Computed values

SnCo2Mn [P4/mmm] by DFT-PBEsol -> density of states N(E) averaged over approximately E_F ± 0.4 eV 0.563 states/eV per atom, near-E_F spin polarization 30.46 %, G_H 86.84 GPa, Hill-averaged Young's modulus 226.1 GPa, elastic modulus C11 312.4 GPa, elastic modulus C12 89.49 GPa
YLuGe2 [Pmma], 1 + 1 superlattice by DFT-HSE06 -> density of states N(E) averaged over approximately E_F ± 0.4 eV 0.373 states/eV per atom
CuZr4As [P4/mcc] by MS-B86bl -> density of states N(E) averaged over approximately E_F ± 0.4 eV 0.897 states/eV per atom
Pt2NbTaSe6Te2 [P3m1], (2+2) SL by optB88-vdW -> density of states N(E) averaged over approximately E_F ± 0.4 eV 0.360 states/eV per atom
Cu3AsSe2S2 [P-42m], (2+2) SL by optB88-vdW -> density of states N(E) averaged over approximately E_F ± 0.4 eV 0.431 states/eV per atom
BiIn4Au4Sb [P-3m1], (1+1) SL by DFT-PBEsol -> density of states N(E) averaged over approximately E_F ± 0.4 eV 0.406 states/eV per atom
WNi4 [Immm] by DFT-PBEsol (remark: doubtful: the average over energy may be far from the value at the Fermi level itself, and can even change the other way) -> density of states N(E) averaged over approximately E_F ± 0.4 eV 1.328 states/eV per atom
MoNbAs2 [C2], (3+3) SL by mBEEF -> density of states N(E) averaged over approximately E_F ± 0.4 eV 0.501 states/eV per atom
HfZrN2 [P63/mmc] by LAK -> density of states N(E) averaged over approximately E_F ± 0.4 eV 0.089 states/eV per atom
Ag6Cu4ScZr [Pmm2], (1+1) SL by MS-PBEl -> density of states N(E) averaged over approximately E_F ± 0.4 eV 0.495 states/eV per atom
NbGeO4 [P-421m], (2+2) SL by LDA (VWN) -> density of states N(E) averaged over approximately E_F ± 0.4 eV 0.304 states/eV per atom
WSnO4 [I41md] by WC -> density of states N(E) averaged over approximately E_F ± 0.4 eV 0.493 states/eV per atom
Al5Mo [P6322] by DFT-r2SCAN -> density of states N(E) averaged over approximately E_F ± 0.4 eV 0.183 states/eV per atom
GaAlNi2Fe4 [P-4m2], (1+1) SL by MS-PBEl -> density of states N(E) averaged over approximately E_F ± 0.4 eV 0.470 states/eV per atom, near-E_F spin polarization -2.09 %, largest atomic spin magnetic moment 2.770 Bohr magnetons
Sc3LaAs4 [Cmmm] by DFT-r2SCAN -> density of states N(E) averaged over approximately E_F ± 0.4 eV 0.117 states/eV per atom
SnTi3 [Cmcm] by r²SCAN+SOC -> density of states N(E) averaged over approximately E_F ± 0.4 eV 1.029 states/eV per atom
U2AsPS2 [P4/nmm], (1+1) SL by DFT-HSE06 -> density of states N(E) averaged over approximately E_F ± 0.4 eV 0.359 states/eV per atom, near-E_F spin polarization 40.46 %, largest atomic spin magnetic moment 2.239 Bohr magnetons
NbHfSi [Ima2] by TM -> density of states N(E) averaged over approximately E_F ± 0.4 eV 0.557 states/eV per atom
AgLaPdPtAl2 [P2/c], 2 + 2 superlattice by DFT-r2SCAN -> density of states N(E) averaged over approximately E_F ± 0.4 eV 0.485 states/eV per atom
CoMnN2 [P-4m2], (4+4) SL by DFT-r2SCAN -> density of states N(E) averaged over approximately E_F ± 0.4 eV 0.705 states/eV per atom
AgYSi [P63/mmc] by HISS -> density of states N(E) averaged over approximately E_F ± 0.4 eV 0.242 states/eV per atom
CoPt2Al2 [Imm2] by TPSS -> density of states N(E) averaged over approximately E_F ± 0.4 eV 0.690 states/eV per atom
AgO [C2/m] by PBEsol+D3 -> density of states N(E) averaged over approximately E_F ± 0.4 eV 0.399 states/eV per atom
Ga7MgCaSr [P-4m2], (2+2) SL by DFT-PBEsol -> density of states N(E) averaged over approximately E_F ± 0.4 eV 0.250 states/eV per atom